Computed values

We ran RPBE//r2SCAN+rVV10 on the Rh(100) surface carrying 27.9 adsorbed fluorine atoms per nm², with no termination before adsorption (cell area 1.15 nm²) (remark: a rebuilt layer, which a real surface needn't reach; its electronic state is in doubt; r2SCAN+rVV10 missed its lab check on level shifts; r2SCAN+rVV10's magnetism here may be an artefact) and found that its electronic work function is 6.44 eV and its change in work function from the unmodified surface is 1.52 eV.